DFT results

| Formula | Space group | Case | Theory | Remark | Result |
|---|---|---|---|---|---|
| amorphous In-Ga-Zn-O (In:Ga:Zn = 10:1:1) | - | In atom (bonded to 6 O; 2.92 Å from the defect) at interstitial H (charge -1; as a hydroxyl; nearest metals In at 2.6 Å, In at 2.7 Å, In at 2.7 Å, In at 2.8 Å and In at 2.9 Å) | r2SCAN meta-GGA | not checked against measurements; a learned potential made the glass; it may ionize in a larger cell; metals trap two of the electrons, and in HSE06 such forms are almost never as stable as charge +1; without the cell's charged background, about 0.2 eV higher per unit of positive charge; with the core hole its sign may differ | initial-state In 1s binding-energy shift (relative to its element's mean in the defect-free film) 0.12 eV; initial-state In 1s binding-energy shift (relative to the same atom without the defect) 0.09 eV |
| gaseous YCl2(NEtMe) | - | name: dichloro(ethylmethylamido)yttrium | B2GP-PLYP-D3(BJ)//ωB97X-D3(BJ) | not checked against measurements | vertical ionization energy 8.49 eV; adiabatic ionization energy (the cation is rearranged) 7.72 eV; vertical electron affinity 0.86 eV; adiabatic electron affinity 1.00 eV; anion vertical detachment energy 1.19 eV |
| cubic BAs | F-43m | ruthenium interstitial (Ru_{i}), growth conditions chosen to minimise the dopant's formation energy, Ru chemical potential -1.35 eV referenced to the element | r²SCAN with HSE06 band edges | a lower state may be missing; not checked against measurements | formation energy with Fermi level at valence band top (charge +2) 5.83 eV; formation energy with Fermi level at valence band top (charge +1) 5.82 eV; formation energy with Fermi level at valence band top (charge 0) 6.33 eV; formation energy with Fermi level at valence band top (charge -1) 8.02 eV; formation energy with Fermi level in mid gap 6.33 eV |
| adsorbed CH2NH2 on Al/Ni-terminated NiAl(110) | - | - | optB88-vdW//rev-vdW-DF2 | the same calculation in rev-vdW-DF2 missed its lab check | formation energy (against CH4(g), NH3(g) and H2(g)) 0.88 eV |
| D022 Al3Nb | I4/mmm | D0_22 structure | r2SCAN meta-GGA | not checked against measurements | Fermi surface area summed over both spins 3.94 Å⁻²; mean Fermi velocity 4.25 ×10⁵ m/s; density of states at the Fermi level 0.143 states/(eV atom) |
| Zn at the Σ13 (510)[001] symmetric tilt grain boundary in bcc Mo | - | X_Mo substitutional at the GB, distance to GB plane 2.2 Å, one X atom per 0.76 nm² | r2SCAN meta-GGA | this method missed its lab check | segregation energy from a substitutional site in bulk Mo (negative if bound) -0.31 eV |
| gaseous MoO3 | - | name: molybdenum trioxide | CCSD(T)//ωB97X-D3(BJ) | not checked against measurements; spin-contaminated | vertical ionization energy 11.51 eV |
| gaseous TaI5 | - | 10 Pa mixed with 100 Pa of N2 | unimolecular rate theory on r²SCAN-D4//PBE0-D3(BJ) | the same calculation in ωB97M-V missed its lab check on main-group rates | log10 of an upper bound on the total one-step unimolecular decomposition rate in s⁻¹ (100 °C) -8.8; log10 of an upper bound on the total one-step unimolecular decomposition rate in s⁻¹ (200 °C) -3.6; log10 of an upper bound on the total one-step unimolecular decomposition rate in s⁻¹ (300 °C) -0.6; log10 of an upper bound on the total one-step unimolecular decomposition rate in s⁻¹ (400 °C) 1.3; temperature at which an upper bound on the total one-step unimolecular decomposition rate reaches 0.01 s⁻¹ 245 °C |
| β-Ga2O3 | C2/m | Mg on Ga's site, on the Ga site with 6 O neighbours at a mean 2.00 Å, net spin 1 μB at charge 0 and 0 μB at charge -1 | DD-r²SCAN | this level is far from its measurements | mass-weighted displacement ΔQ between the charge states (0/-1) 2.79 amu^½ Å; largest displacement of an atom between the charge states (0/-1) 0.22 Å |
| monoclinic (P21/c) HfO2 with Ca on 6.25% of the cation sites and Mo on 6.25% of the cation sites | - | stress-free, one quasi-random Hf28Ca2Mo2O64 cell | HSE06 hybrid DFT | not checked against measurements | computed band gap (counting any defect levels) 3.19 eV |
| TiN(111), with a full layer of O in the places of the next N, after adsorbing 19.4 Cl per nm² | - | 0.93 nm² cell | r²SCAN+rVV10 | a rebuilt layer, which a real surface needn't reach; from a provisional projection | mean ICOHP of the intact back bonds to O before the modification (lifted surface Ti bonded to 3 Cl of the added atoms) -4.22 eV; mean ICOHP of the intact back bonds to O after the modification (lifted surface Ti bonded to 3 Cl of the added atoms) -5.16 eV |
| amorphous In-Ga-Zn-O (In:Ga:Zn = 3:1:2) | - | Ga atom (with a share of the trapped electrons; neighbours O at 1.85, 1.88 and 1.91 Å; nearest metal Zn at 2.72 Å; 1.71 Å from the defect) at an O vacancy (charge 0; the missing O was bonded to 1 In, 1 Ga and 2 Zn; nearest metals Ga at 1.7 Å, Zn at 1.8 Å, Zn at 1.9 Å, In at 2.6 Å and Ga at 3.3 Å) | r2SCAN meta-GGA | such values missed their lab check; a learned potential made the glass | quadrupole coupling C_Q of ⁷¹Ga 10.8 MHz; field-gradient asymmetry η 0.46 |
| fluorine-terminated silicon (100) in the 2×1 reconstruction (one F at each end of every dimer) | - | one impact of a neutral 15 eV Ar atom, incident along the normal, aimed at a point 0.1 Å from the highest atom, which is F, on a line that passes 0.11 Å from F 1.5 Å above the top and 0.60 Å from Si at the top, slab at 0 K, depths below the host's highest atom, negative above it | r²SCAN molecular dynamics | the total energy wasn't well conserved; one trajectory, not a mean | kinetic energy of the slab (at 441.6 fs) 3.53 eV; kinetic energy of the slab (at 525.6 fs) 3.37 eV |
| O vacancy with added 2 H near the interface of nitrided SiO2 on the polar faces of 4H-SiC | - | 0.9 Å into the amorphous SiO2 from interface 1, the Si face, (0001), of 4H-SiC against nitrided SiO2 | HSE06 hybrid DFT | one site in one model; not checked against measurements | binding energy (positive if bound) relative to 2 free H atoms (charge +2 before and after) 6.42 eV; binding energy (positive if bound) relative to 2 free H atoms (charge +1 before and after) 5.29 eV; binding energy (positive if bound) relative to 2 free H atoms (charge 0 before and after) 5.66 eV; binding energy (positive if bound) relative to 2 free H atoms (Fermi level at the VBM of 4H-SiC) 6.42 eV; binding energy (positive if bound) relative to 2 free H atoms (Fermi level at mid-gap of 4H-SiC) 5.66 eV; binding energy (positive if bound) relative to 2 free H atoms (Fermi level at the CBM of 4H-SiC) 5.66 eV |
| C diffusion toward the bulk at the Ru(10-10) surface | - | 1.4 C/nm², most stable site at depth ≤ 2.15 Å → most stable site at 2.15–4.3 Å depth | rev-vdW-DF2 + harmonic transition-state theory | - | log10 of the rate constant in s⁻¹ (200 °C) -10.1; log10 of the rate constant in s⁻¹ (300 °C) -6.1; log10 of the rate constant in s⁻¹ (400 °C) -3.3 |
| wurtzite AlN | - | nitrogen monovacancy (VN), charge +2, spin 1/2, about C3v symmetry, nucleus: N with 4 Al at 1.82 to 1.93 Å, 3.17 Å from the atom with the most spin, mean of 3 alike | PBEsol on HSE06 geometries | - | isotropic ¹⁴N hyperfine coupling a 2.22 MHz; axial ¹⁴N hyperfine coupling b (A∥ = a + 2b) 0.85 MHz; quadrupole coupling eQVzz/h of ¹⁴N 0.33 MHz; net spin on the atom (in its Voronoi cell) 0.017 electrons |
| the reaction Cu(hfac)(cod)* → Cu(CF3C(O)CC(CF3)O)(cod)* + H* on Cu(111) | - | cod: 1,5-cyclooctadiene, hfac: hexafluoroacetylacetonate | harmonic transition-state theory on rev-vdW-DF2 | this method missed its lab check on barriers; only an estimate, as no saddle converged | log10 of the forward rate constant in s⁻¹ (200 °C) 2.7; log10 of the forward rate constant in s⁻¹ (300 °C) 4.5; log10 of the forward rate constant in s⁻¹ (400 °C) 5.8; log10 of the backward rate constant in s⁻¹ (300 °C, per site at unit coverages) 6.4; log10 of the reaction probability per collision from the gas (300 °C) -4.8 |
| orthorhombic KGa | Pnma | r2SCAN-optimized geometry with lattice parameters b < c < a | r²SCAN + spin-orbit coupling + Boltzmann transport with a constant mean free path | not checked against measurements | transverse orbital magnetoresistance Δρ/ρ (averaged over three axes, with field times mean free path at 100 T nm) 7.8 %; transverse orbital magnetoresistance Δρ/ρ (averaged over three axes, with field times mean free path at 1000 T nm) 120 %; longitudinal orbital magnetoresistance Δρ/ρ (averaged over three axes, with field times mean free path at 100 T nm) 3.9 %; longitudinal orbital magnetoresistance Δρ/ρ (averaged over three axes, with field times mean free path at 1000 T nm) 33 % |
| adsorbed PO on the Al-terminated γ-TiAl(110) surface | - | - | rev-vdW-DF2 | this method missed its lab check | formation energy (against H2O(g), PH3(g) and H2(g)) -1.61 eV |
| HCl adsorbed on the (111) face of NiSi terminated by both nickel and silicon and already bearing 2.6 silicon adatoms per square nanometer | - | supercell area of 1.16 nm² | rev-vdW-DF2 | - | Cl-H bond length within the adsorbate 1.31 Å |
| one Mn atom on a free-standing trigonal-prismatic (1H) MoTe2 monolayer lacking one Te atom in the upper face and the Te atom directly beneath it | - | in the ground-state configuration | r²SCAN+rVV10 | - | distance from the sheet's mid-plane 1.92 Å; Bader charge of Mn 0.52 e; Hirshfeld moment of Mn 3.97 μB; net spin moment 3 μB; shortest Mn-Mo distance 2.59 Å |
| gaseous BMeI | - | name: iodo(methyl)boron | ωB97M-V//ωB97X-D3(BJ) | - | B 2p share of the orbital emptied by vertical ionization 44 %; I 5p share of the orbital emptied by vertical ionization 20 %; B 2s share of the orbital emptied by vertical ionization 18 %; H 1s share of the orbital emptied by vertical ionization 5 %; share of the orbital emptied by vertical ionization that lies outside the free atoms' occupied shells 8 %; root-mean-square radius of the orbital emptied by vertical ionization 1.8 Å |
| Gd/Nb co-doped tetragonal Hf0.5Zr0.5O2 (P42/nmc) with 12.5% Gd and 12.5% Nb on the cation sites | - | stress-free, Hf12Zr12Gd4Nb4O64 SQS supercell, one configuration | r²SCAN+rVV10 | not checked against measurements | shortest edge of the pseudocubic cell 5.109 Å; middle edge of the pseudocubic cell 5.121 Å; longest edge of the pseudocubic cell 5.200 Å |
| a free-standing (111) film of 6 cation layers cut from polar orthorhombic (Pca21) HfO2 | - | polar axis c, 1×2 cell, with 2 × (OH⁻ added on the positive face and H⁺ added on the negative face) per 90 Å² cell | one-shot HSE06 on r²SCAN+rVV10 orbitals and geometries | not checked against measurements; sensitive to the arrangement of H; the k-mesh can miss a band edge | ionisation energy (polarization's positive face) 7.26 eV; ionisation energy (polarization's negative face) 6.89 eV; electron affinity (polarization's positive face) 1.51 eV; electron affinity (polarization's negative face) 1.14 eV; computed band gap (counting any surface states) 5.75 eV |
| gaseous GeFI | - | name: fluoroiodogermylene | binary-encounter-Bethe (BEB) theory on Hartree-Fock orbitals with an ωB97M-V threshold | not checked against measurements | electron-impact ionization rate coefficient (Maxwellian electrons, kT = 2 eV) 4.4e-16 m³/s; electron-impact ionization rate coefficient (Maxwellian electrons, kT = 3 eV) 3.2e-15 m³/s; electron-impact ionization rate coefficient (Maxwellian electrons, kT = 5 eV) 1.8e-14 m³/s; electron-impact ionization rate coefficient (Maxwellian electrons, kT = 10 eV) 7.9e-14 m³/s |
| Gd-doped layered hexagonal GaN (16.7% of cation sites, layers held flat) | - | wz (0001) in-plane lattice, ε_∥ = -3%, 1 SQS, Ga40Gd8N48 | r²SCAN+rVV10 | not checked against measurements | lattice constant a 3.191 Å; lattice constant c 5.972 Å |
| the gas-phase reaction SiF4(NMe3) → SiF4 + NMe3 | - | - | a collision-limit estimate on ωB97M(2)//PBE0-D3(BJ) | not checked against measurements; at the collision or kT/h limit | log10 of an upper bound on the high-pressure rate constant in s⁻¹ (200 °C) 13.0 |
| the gas-phase oxidative addition Co(CH2CHCH2)(CO)2 + H2O → CoH(CH2CHCH2)(OH)(CO)2 | - | - | r²SCAN-D4//ωB97X-D3(BJ) | the same calculation in ωB97M-V missed its lab check on transition metals' reaction enthalpies; a species has a lower, rearranged form | reaction enthalpy at 298 K 74.5 kJ/mol |
| hydrogenated amorphous silicon nitride (a-SiN:H, 20 at.% H, Si44N62H26 supercell) | - | one CO2 molecule, static structure, most stable location in one simulation box, center-to-nearest-atom distance in undisturbed glass: 2.26 Å, shortest contact: O···H 2.23 Å | r²SCAN+rVV10 | the glass is a bond-switching model; for the intact gas, which may also react with the glass | harmonic wavenumber of the guest with the glass held still (highest mode) 2400 cm-1; harmonic wavenumber of the guest with the glass held still (2nd highest mode) 1350 cm-1; harmonic wavenumber of the guest with the glass held still (3rd highest mode) 630 cm-1; harmonic wavenumber of the guest with the glass held still (4th highest mode) 610 cm-1; harmonic wavenumber of the guest with the glass held still (5th highest mode) 120 cm-1; harmonic wavenumber of the guest with the glass held still (6th highest mode) 90 cm-1 |
| gaseous GeFBr2 | - | name: dibromofluorogermyl radical | PBE0-D3(BJ)//ωB97X-D3(BJ) | not checked against measurements | vertical ionization energy 9.60 eV; adiabatic ionization energy 8.58 eV; vertical electron affinity 2.91 eV; adiabatic electron affinity 3.73 eV; anion vertical detachment energy 4.24 eV |
| polar orthorhombic (Pca21) HfO2 with Gd on 12.5% of the cation sites and Ta on 12.5% of the cation sites | - | fully relaxed (zero stress), one Hf24Gd4Ta4O64 SQS realization, single ferroelectric domain, Voigt axes 1 ∥ long lattice vector and 3 ∥ P counted from fluorite | r²SCAN+rVV10 | not checked against measurements | elastic constant C11 359 GPa; elastic constant C22 392 GPa; elastic constant C33 367 GPa; elastic constant C23 128 GPa; elastic constant C13 107 GPa; elastic constant C12 144 GPa |
| (30-34) twin boundary in TaN of WC structure type | - | - | RPBE | not checked against measurements; a lower structure may exist; the cut leaves faces that lie above the crystal's plain ones | work of separation 3.73 J/m² |